Relaxed structures from a DFT study of these cases:
- bis(ethylcyclopentadienyl)ruthenium adsorbed on a full inhibitor layer of aniline (bound by aniline + OH* → C6H6N* + H2O; 3.3 per nm²) on hydroxylated hexagonal La2O3(0001), with 10.0 OH per nm²
- the reaction [C6H6N]* + Ru(EtCp)2 → EtCp* + [C6H6N]Ru(EtCp) (Ru(EtCp)2 = bis(ethylcyclopentadienyl)ruthenium) at a full inhibitor layer of aniline (bound by aniline + OH* → C6H6N* + H2O; 3.3 per nm²) on hydroxylated hexagonal La2O3(0001), with 10.0 OH per nm²
- the reaction O-H* + Ru(EtCp)2 → O-Ru(EtCp)* + EtCpH (Ru(EtCp)2 = bis(ethylcyclopentadienyl)ruthenium) at a full inhibitor layer of aniline (bound by aniline + OH* → C6H6N* + H2O; 3.3 per nm²) on hydroxylated hexagonal La2O3(0001), with 10.0 OH per nm²
- bis(ethylcyclopentadienyl)ruthenium adsorbed on a full inhibitor layer of aniline (bound by aniline + OH* → C6H6N* + H2O; 3.3 per nm²), less one molecule per cell, on hydroxylated hexagonal La2O3(0001), with 10.0 OH per nm²
- the reaction O-H* + Ru(EtCp)2 → O-Ru(EtCp)* + EtCpH (Ru(EtCp)2 = bis(ethylcyclopentadienyl)ruthenium) at a full inhibitor layer of aniline (bound by aniline + OH* → C6H6N* + H2O; 3.3 per nm²), less one molecule per cell, on hydroxylated hexagonal La2O3(0001), with 10.0 OH per nm²
- the reaction [C6H6N]* + Ru(EtCp)2 → EtCp* + [C6H6N]Ru(EtCp) (Ru(EtCp)2 = bis(ethylcyclopentadienyl)ruthenium) at a full inhibitor layer of aniline (bound by aniline + OH* → C6H6N* + H2O; 3.3 per nm²), less one molecule per cell, on hydroxylated hexagonal La2O3(0001), with 10.0 OH per nm²

They can include metastable forms and reference structures, such as a clean host or a free molecule. Learned potentials proposed many of the starting structures, and made any amorphous part.

A slab (C32H45La36N3O57Ru), relaxed in r2SCAN+rVV10 with the first 45 atoms held:
174
Lattice="11.7859 0 0 -5.893 10.2069 0 0 0 32.5" pbc="T T F"
O 1.963 1.134 6
O 5.891 1.134 6
O 9.82 1.134 6
O -0.001 4.536 6
O 3.927 4.536 6
O 7.856 4.536 6
O -1.966 7.938 6
O 1.963 7.938 6
O 5.891 7.938 6
La -0.001 2.267 6.603
La 3.928 2.267 6.603
La 7.856 2.267 6.603
La -1.965 5.67 6.603
La 1.963 5.67 6.603
La 5.892 5.67 6.603
La -3.93 9.072 6.603
La -0.001 9.072 6.603
La 3.928 9.072 6.603
O 3.926 0 8.106
O 7.855 0 8.106
O 11.784 0 8.106
O 1.962 3.402 8.106
O 5.891 3.402 8.106
O 9.82 3.402 8.106
O -0.002 6.805 8.106
O 3.926 6.805 8.106
O 7.855 6.805 8.106
La 1.96 1.131 9.585
La 5.888 1.131 9.585
La 9.817 1.131 9.585
La -0.005 4.533 9.585
La 3.924 4.533 9.585
La 7.853 4.533 9.585
La -1.969 7.936 9.585
La 1.96 7.936 9.585
La 5.888 7.936 9.585
O -0.004 2.265 10.241
O 3.924 2.265 10.241
O 7.853 2.265 10.241
O -1.968 5.668 10.241
O 1.96 5.668 10.241
O 5.889 5.668 10.241
O -3.933 9.07 10.241
O -0.004 9.07 10.241
O 3.924 9.07 10.241
O 1.878 1.147 12.028
O 5.875 1.068 12.028
O 5.893 7.914 11.955
O 9.893 1.171 12.054
O 3.963 4.568 12.102
O 7.79 4.564 12.075
O -1.895 7.882 12.113
O 1.933 7.94 12.123
O -0.002 4.548 12.255
La 3.873 2.222 12.67
La 7.867 2.225 12.704
La -2.058 5.631 12.75
La 2.038 5.672 12.73
La 5.885 5.752 12.719
La -3.948 9.054 12.718
La -0.005 9.098 12.67
La 3.996 9.102 12.73
La 0.007 2.248 12.825
O 5.801 2.883 14.177
O 4.049 7.172 14.193
O 6.074 9.815 14.202
O 3.643 0.17 14.341
O 2.382 3.174 14.311
O -3.99 7.096 14.31
O 8.087 0.308 14.429
O 9.243 3.272 14.35
H 5.913 3.701 14.723
O -1.587 5.87 15.101
O 1.716 5.864 15.093
O 0.024 8.776 15.051
O -0.058 2.252 15.434
O 5.896 5.236 15.352
La 5.859 7.77 15.648
La 5.83 0.879 15.73
La 1.939 1.141 15.684
La 3.676 4.623 15.75
La 8.147 4.761 15.84
La 9.596 1.446 15.945
La -1.975 8.009 15.938
La 2.061 8.03 15.909
La 0.04 4.588 16.099
O 4.02 2.361 16.618
O 4.281 9.363 16.596
O 7.369 2.55 16.656
O -4.158 9.126 16.769
O 3.757 6.63 17.154
O -1.848 3.596 17.322
O 0.038 6.906 17.255
O -1.336 9.863 17.429
H 3.937 9.165 17.474
H 4.017 2.286 17.583
H 7.358 2.498 17.625
H -4.086 9.036 17.727
N -3.189 6.372 17.809
N 1.694 9.81 17.773
N 1.897 4.209 17.89
H 0.699 9.597 17.902
H 6.037 5.715 17.994
H 4.032 6.841 18.05
H 0.371 2.069 18.062
H -2.225 6.442 18.141
H 9.677 3.571 18.25
H 2.407 5.025 18.231
H 0.134 6.927 18.215
H -1.873 10.191 18.158
C 1.298 1.992 18.63
C 7.913 0.517 18.749
C 2.146 3.13 18.684
H 10.067 0.179 18.773
C 6.39 6.351 18.804
C 7.751 6.735 18.828
C 9.248 0.785 19.146
H 5.879 1.11 19.143
H 0.876 0.008 19.331
C 1.568 0.845 19.367
C 6.918 1.303 19.393
H -0.458 8.744 19.494
C 3.254 3.043 19.569
H 3.912 3.904 19.666
H 2.012 7.684 19.653
H 4.494 6.328 19.823
C 5.521 6.687 19.838
H -1.963 5.347 19.976
C -3.619 7.491 19.95
H -2.573 7.774 20.025
C 9.551 1.766 20.087
H 0.531 4.338 20.075
C 2.693 0.769 20.184
C 3.514 1.891 20.294
C 7.232 2.284 20.317
H 10.588 1.923 20.367
C 0.101 8.57 20.404
C 1.41 8.006 20.491
C 8.557 2.537 20.673
H 6.436 2.867 20.768
H -2.997 10.082 20.754
C -0.038 4.699 20.919
C -1.351 5.253 20.859
C 5.954 7.431 20.93
H 4.371 1.859 20.958
C -4.495 7.816 20.974
H 8.803 3.296 21.402
Ru 0.02 6.764 21.623
H 5.274 7.688 21.732
C -0.313 8.917 21.725
H -4.127 8.378 21.827
C 1.795 8.001 21.865
H -1.254 9.373 21.995
H 2.467 4.275 22.057
C -1.739 5.614 22.187
H 1.229 2.098 22.284
C 0.405 4.721 22.281
H 2.731 7.64 22.264
H -2.686 6.049 22.469
C 0.729 8.564 22.64
C 1.682 4.154 22.808
C -0.66 5.279 23.061
C 1.533 2.672 23.161
H 2.476 2.257 23.524
H 1.994 4.72 23.691
H 0.776 2.533 23.936
H -0.64 5.418 24.133
C 0.751 8.812 24.115
H 1.258 9.767 24.302
H -1.231 9.666 24.368
H -1.167 7.914 24.554
H 1.368 8.043 24.59
C -0.63 8.842 24.757
H -0.556 8.972 25.838

A slab (C32H45La36N3O57Ru), relaxed in r2SCAN+rVV10 with the first 45 atoms held:
174
Lattice="11.7859 0 0 -5.893 10.2069 0 0 0 32.5" pbc="T T F"
O 1.963 1.134 6
O 5.891 1.134 6
O 9.82 1.134 6
O -0.001 4.536 6
O 3.927 4.536 6
O 7.856 4.536 6
O -1.966 7.938 6
O 1.963 7.938 6
O 5.891 7.938 6
La -0.001 2.267 6.603
La 3.928 2.267 6.603
La 7.856 2.267 6.603
La -1.965 5.67 6.603
La 1.963 5.67 6.603
La 5.892 5.67 6.603
La -3.93 9.072 6.603
La -0.001 9.072 6.603
La 3.928 9.072 6.603
O 3.926 0 8.106
O 7.855 0 8.106
O 11.784 0 8.106
O 1.962 3.402 8.106
O 5.891 3.402 8.106
O 9.82 3.402 8.106
O -0.002 6.805 8.106
O 3.926 6.805 8.106
O 7.855 6.805 8.106
La 1.96 1.131 9.585
La 5.888 1.131 9.585
La 9.817 1.131 9.585
La -0.005 4.533 9.585
La 3.924 4.533 9.585
La 7.853 4.533 9.585
La -1.969 7.936 9.585
La 1.96 7.936 9.585
La 5.888 7.936 9.585
O -0.004 2.265 10.241
O 3.924 2.265 10.241
O 7.853 2.265 10.241
O -1.968 5.668 10.241
O 1.96 5.668 10.241
O 5.889 5.668 10.241
O -3.933 9.07 10.241
O -0.004 9.07 10.241
O 3.924 9.07 10.241
O 5.89 7.941 11.938
O 5.888 1.024 12.002
O 1.887 1.154 12.007
O 7.839 4.591 12.049
O 9.873 1.194 12.058
O 3.963 4.54 12.109
O 1.902 7.911 12.093
O -1.894 7.882 12.207
O -0.018 4.573 12.292
La 3.907 2.18 12.645
La 7.842 2.245 12.682
La 5.888 5.765 12.663
La -3.999 9.104 12.698
La 0.027 9.08 12.729
La 3.947 9.097 12.721
La 0.023 2.237 12.82
La -2.053 5.61 12.833
La 2.046 5.688 12.764
O 4.079 6.964 14.066
O 5.782 9.916 14.096
O 5.801 2.77 14.184
O 8.025 0.347 14.344
O 2.496 3.129 14.297
O -3.965 7.282 14.326
O 3.645 0.121 14.366
O 9.199 3.349 14.357
H 6.024 3.642 14.608
O 6.072 5.154 15.108
O 1.711 5.795 15.203
O 0.022 8.634 15.225
O 0.03 2.358 15.377
La 3.839 4.643 15.521
O -1.686 5.894 15.454
La 5.788 7.761 15.586
La 9.744 1.375 15.683
La -2.194 8.16 15.747
La 5.908 0.811 15.766
La 2.098 1.364 15.84
La 8.151 4.681 16.031
La 0.076 4.587 16.357
La 1.94 7.802 16.428
O -4.381 9.281 16.604
O 7.555 2.306 16.681
O 4.283 2.558 16.681
O 4.066 9.318 16.714
O 4.054 6.486 17.044
O -1.84 10.058 17.288
O -1.845 3.411 17.369
H -4.249 9.457 17.543
H 7.652 2.221 17.64
H 4.172 2.417 17.628
H 6.05 4.18 17.553
N 7.125 6.654 17.643
H 4.334 9.224 17.634
N 1.683 3.246 17.897
O 0.808 6.415 17.92
H 4.567 6.378 17.851
N 1.041 9.799 17.895
H -0.067 1.302 18.037
H -4.31 7.534 18.008
H 0.097 9.432 18.038
H -1.394 6.169 18.131
H 3.998 0.132 18.206
H 2.334 3.969 18.204
H 9.729 3.224 18.289
H 9.352 0.567 18.486
C 6.24 4.581 18.544
C 6.72 5.901 18.718
C 0.741 1.202 18.758
C 1.714 2.233 18.808
H 3.563 8.014 19.026
C 7.308 0.187 19.066
H -2.447 8.363 19.137
H 3.624 5.278 19.189
H -2.733 5.652 19.17
C -1.771 6.176 19.165
C 8.62 0.673 19.278
H 5.669 2.732 19.456
C 0.758 0.136 19.65
H -0.363 3.516 19.592
C 5.963 3.762 19.633
H 5.869 9.588 19.597
C -1.908 7.579 19.656
C 2.698 2.113 19.827
C 3.167 7.392 19.812
H 3.447 2.894 19.921
C 3.206 5.968 19.905
Ru 1.178 6.552 19.89
H 5.389 0.024 20.024
C -0.816 5.538 20.149
C 6.781 6.369 20.054
C 6.414 0.354 20.155
H 7.123 7.384 20.226
H -1.94 3.757 20.328
C -0.881 4.054 20.39
C 9.021 1.192 20.501
C 1.741 0.037 20.63
H 10.055 1.491 20.621
C 2.703 1.046 20.708
C -1.219 7.74 20.804
C 6.069 4.233 20.933
C 2.527 7.866 21.006
C 6.457 5.56 21.126
C 2.638 5.583 21.163
C -0.562 6.49 21.169
H 2.32 8.9 21.234
H -4.143 9.416 21.328
C 6.817 0.886 21.365
H -1.149 8.653 21.379
H 3.468 1.003 21.479
H 2.582 4.571 21.533
C 8.134 1.303 21.565
C -0.345 3.594 21.739
H -0.309 2.505 21.8
H 5.855 3.587 21.774
H 0.67 3.957 21.9
C 2.286 6.764 21.873
H 6.524 5.963 22.131
H 6.095 0.972 22.173
H -0.326 6.239 22.192
H 8.454 1.712 22.515
H -0.969 3.958 22.559
H 0.322 8.365 23.104
C 1.835 6.821 23.296
H 1.163 5.982 23.509
H 1.901 8.969 23.581
C 1.201 8.142 23.709
H 2.722 6.639 23.917
H 0.898 8.115 24.756

A slab (C25H35La36N3O57Ru), relaxed in r2SCAN+rVV10 with the first 45 atoms held:
157
Lattice="11.7859 0 0 -5.893 10.2069 0 0 0 32.5" pbc="T T F"
O 1.963 1.134 6
O 5.891 1.134 6
O 9.82 1.134 6
O -0.001 4.536 6
O 3.927 4.536 6
O 7.856 4.536 6
O -1.966 7.938 6
O 1.963 7.938 6
O 5.891 7.938 6
La -0.001 2.267 6.603
La 3.928 2.267 6.603
La 7.856 2.267 6.603
La -1.965 5.67 6.603
La 1.963 5.67 6.603
La 5.892 5.67 6.603
La -3.93 9.072 6.603
La -0.001 9.072 6.603
La 3.928 9.072 6.603
O 3.926 0 8.106
O 7.855 0 8.106
O 11.784 0 8.106
O 1.962 3.402 8.106
O 5.891 3.402 8.106
O 9.82 3.402 8.106
O -0.002 6.805 8.106
O 3.926 6.805 8.106
O 7.855 6.805 8.106
La 1.96 1.131 9.585
La 5.888 1.131 9.585
La 9.817 1.131 9.585
La -0.005 4.533 9.585
La 3.924 4.533 9.585
La 7.853 4.533 9.585
La -1.969 7.936 9.585
La 1.96 7.936 9.585
La 5.888 7.936 9.585
O -0.004 2.265 10.241
O 3.924 2.265 10.241
O 7.853 2.265 10.241
O -1.968 5.668 10.241
O 1.96 5.668 10.241
O 5.889 5.668 10.241
O -3.933 9.07 10.241
O -0.004 9.07 10.241
O 3.924 9.07 10.241
O 5.896 1.044 12.014
O 1.883 1.168 12.034
O 9.889 1.173 12.038
O 5.895 7.928 11.963
O 3.983 4.575 12.091
O 7.809 4.575 12.089
O -1.933 7.893 12.14
O 1.895 7.89 12.111
O -0.005 4.562 12.26
La 3.912 2.212 12.67
La 7.873 2.221 12.675
La 2.045 5.652 12.75
La 5.89 5.772 12.701
La -3.985 9.105 12.75
La -0.011 9.077 12.677
La 3.95 9.092 12.73
La 0.005 2.246 12.82
La -2.047 5.63 12.771
O 5.896 2.809 14.178
O 4.003 7.129 14.246
O 5.765 9.872 14.195
O 2.555 3.217 14.324
O 9.289 3.214 14.31
O 3.628 0.226 14.365
O 8.14 0.159 14.397
O -4.001 7.308 14.368
H 5.936 3.68 14.647
O -0.033 8.714 15.06
O 5.958 5.225 15.195
O -1.74 5.806 15.181
O 1.668 5.849 15.152
O 0.091 2.352 15.38
La 9.822 1.323 15.711
La 3.755 4.7 15.713
La 5.83 7.803 15.673
La 5.899 0.832 15.754
La 2.165 1.359 15.844
La 8.104 4.612 15.894
La -2.064 8.002 15.932
La 2.032 8 15.962
La 0.004 4.632 16.218
O 7.593 2.294 16.636
O 4.333 2.551 16.67
O -4.3 9.294 16.74
O 4.17 9.331 16.786
O 3.762 6.56 17.215
O -0.11 6.949 17.272
O -1.687 10.055 17.283
O -1.847 3.498 17.352
H 7.728 2.152 17.584
H 4.278 2.373 17.617
N 7.828 6.559 17.616
H -4 7.575 17.655
H 3.986 9.112 17.706
H -4.194 9.532 17.67
N 1.86 3.647 17.796
N 1.279 9.745 17.787
H 0.39 9.262 17.941
H -0.097 1.917 18.028
H 2.568 4.305 18.128
H 4.061 6.614 18.131
H 4.159 0.011 18.231
H 9.777 3.418 18.297
H 9.458 0.826 18.425
H 7.645 4.052 18.57
C 6.977 6.115 18.597
C 0.757 1.679 18.655
C 1.846 2.589 18.662
C 7.457 0.186 18.958
C 6.921 4.754 18.971
Ru 0.131 6.697 19.09
H 6.141 8.05 19.063
C 8.68 0.87 19.179
C 6.092 6.987 19.287
C 0.727 0.571 19.494
H 5.74 10.142 19.482
C 2.89 2.302 19.582
H 3.722 2.998 19.655
C 6.032 4.296 19.934
H -0.29 9.89 19.931
C 6.538 0.224 20.042
H 2.526 5.438 19.984
H 0.215 4.034 20.118
H 6.055 3.245 20.203
H -2.446 4.945 20.345
C 1.576 5.803 20.343
C 5.22 6.527 20.259
C 1.781 0.29 20.357
C 2.855 1.184 20.398
C 8.955 1.532 20.372
C 0.353 5.064 20.417
H 9.92 2.017 20.493
C 5.169 5.171 20.587
H -2.977 7.404 20.563
C 1.316 7.126 20.819
H 4.584 7.235 20.781
H 2.014 7.95 20.844
C -0.664 5.925 20.942
H -4.142 9.631 21.005
H 3.676 1.01 21.085
C 6.825 0.875 21.228
C -2.084 5.541 21.19
C -0.057 7.193 21.191
C 8.034 1.549 21.411
H 4.498 4.814 21.36
C -3.01 6.724 21.419
H 7.747 6.391 21.544
H -0.568 8.077 21.538
H 6.095 0.86 22.032
H -2.113 4.874 22.062
H 8.252 2.061 22.339
H -2.722 7.282 22.313

A slab (C19H30La36N2O57), relaxed in r2SCAN+rVV10 with the first 45 atoms held:
144
Lattice="11.7859 0 0 -5.893 10.2069 0 0 0 32.5" pbc="T T F"
O 1.963 1.134 6
O 5.891 1.134 6
O 9.82 1.134 6
O -0.001 4.536 6
O 3.927 4.536 6
O 7.856 4.536 6
O -1.966 7.938 6
O 1.963 7.938 6
O 5.891 7.938 6
La -0.001 2.267 6.603
La 3.928 2.267 6.603
La 7.856 2.267 6.603
La -1.965 5.67 6.603
La 1.963 5.67 6.603
La 5.892 5.67 6.603
La -3.93 9.072 6.603
La -0.001 9.072 6.603
La 3.928 9.072 6.603
O 3.926 0 8.106
O 7.855 0 8.106
O 11.784 0 8.106
O 1.962 3.402 8.106
O 5.891 3.402 8.106
O 9.82 3.402 8.106
O -0.002 6.805 8.106
O 3.926 6.805 8.106
O 7.855 6.805 8.106
La 1.96 1.131 9.585
La 5.888 1.131 9.585
La 9.817 1.131 9.585
La -0.005 4.533 9.585
La 3.924 4.533 9.585
La 7.853 4.533 9.585
La -1.969 7.936 9.585
La 1.96 7.936 9.585
La 5.888 7.936 9.585
O -0.004 2.265 10.241
O 3.924 2.265 10.241
O 7.853 2.265 10.241
O -1.968 5.668 10.241
O 1.96 5.668 10.241
O 5.889 5.668 10.241
O -3.933 9.07 10.241
O -0.004 9.07 10.241
O 3.924 9.07 10.241
O 5.902 7.927 11.94
O 9.89 1.153 12.049
O 1.881 1.136 12.069
O 5.858 1.068 12.062
O 3.951 4.558 12.073
O 7.813 4.575 12.066
O -1.942 7.902 12.107
O 1.947 7.915 12.067
O 0.018 4.58 12.335
La 0.014 9.051 12.648
La 3.876 2.25 12.658
La 7.869 2.246 12.666
La 5.873 5.756 12.735
La 3.971 9.056 12.737
La -0.009 2.261 12.783
La -2.062 5.648 12.757
La 2.09 5.714 12.813
La -3.986 9.041 12.753
O 5.836 2.975 14.138
O 4.146 6.998 14.076
O 9.319 3.245 14.308
O -4.062 7.184 14.346
O 5.83 9.745 14.281
O 8.007 0.351 14.354
O 2.47 3.202 14.358
O 3.661 0.134 14.451
H 5.916 3.787 14.711
O 0.052 8.477 14.908
O -1.706 5.839 15.118
O 1.744 5.882 15.248
O 0.032 2.208 15.318
O 5.942 5.216 15.449
La 5.873 0.819 15.494
La 9.715 1.324 15.744
La 5.773 7.784 15.701
La 2.019 1.212 15.774
La 3.713 4.592 15.825
La 8.134 4.625 15.895
La 0.005 4.505 15.98
La -1.968 7.952 15.963
La 1.746 7.891 16.426
O 4.144 2.222 16.675
O 7.482 2.239 16.66
O -4.09 9.151 16.807
O 3.957 9.344 16.758
O 3.799 6.558 17.182
O -1.801 3.387 17.267
O -0.18 6.627 17.331
O -0.175 9.548 17.297
H 4.162 2.17 17.642
H 7.474 2.235 17.624
H 3.807 9.202 17.709
N 1.804 3.981 17.755
N -3.159 6.251 17.767
H -4.101 9.08 17.771
H 6.04 5.762 18.007
H 0.324 1.817 18.089
H 2.232 4.841 18.104
H -2.182 6.234 18.061
H 3.952 6.836 18.089
H -1.934 3.477 18.215
H -0.031 6.872 18.261
H -0.073 9.589 18.267
C 1.245 1.811 18.673
C 2.051 2.976 18.656
H 8.891 1.176 18.828
C 6.46 6.324 18.84
C 7.84 6.62 18.836
H 6.466 1.944 19.32
H 3.791 8.609 19.434
C 1.532 0.741 19.519
C 2.705 8.63 19.499
H -5.022 10.086 19.539
C 3.137 3.005 19.566
H 3.76 3.897 19.606
H 2.187 6.452 19.677
C 1.878 7.491 19.703
C 8.372 0.984 19.782
C 1.949 9.787 19.8
H 7.718 3.068 19.903
H 4.605 6.363 19.929
C 5.654 6.647 19.926
C 7.311 2.058 20.01
C -3.439 7.292 19.971
H -2.384 7.549 19.995
C 0.619 7.949 20.124
C 0.659 9.363 20.178
C 2.63 0.78 20.368
C 3.416 1.932 20.395
H -0.21 7.322 20.427
H 9.153 1.101 20.544
H -0.154 10.003 20.496
H 6.898 1.98 21.017
C 6.174 7.297 21.039
C -4.254 7.606 21.048
H -3.038 10.15 21.015
H 4.259 1.994 21.074
H 5.539 7.542 21.88
H -3.823 8.098 21.913

A molecule (C13H15NRu), relaxed in r2SCAN+rVV10:
30
C13H15NRu
N 0.027 0.496 -2.549
C 1.125 0.458 -1.733
C 1.461 -0.856 -1.277
C 2.451 -1.033 -0.297
C 3.129 0.052 0.21
C 2.824 1.346 -0.257
C 1.836 1.56 -1.186
H -0.235 1.421 -2.873
H 1.108 -1.707 -1.866
H 2.699 -2.037 0.03
H 3.903 -0.084 0.954
H 3.371 2.194 0.141
H 1.589 2.563 -1.516
Ru -0.82 -0.574 -1.084
C -1.593 -1.497 0.734
C -1.796 -0.078 0.73
C -1.302 0.908 1.737
C -0.009 0.497 2.428
C -2.64 0.238 -0.401
C -2.901 -0.968 -1.114
C -2.231 -2.039 -0.412
H -0.987 -2.046 1.436
H -1.168 1.872 1.237
H -2.091 1.06 2.486
H 0.779 0.316 1.695
H -0.144 -0.416 3.012
H 0.329 1.277 3.111
H -3.002 1.224 -0.653
H -3.494 -1.072 -2.01
H -2.218 -3.075 -0.712
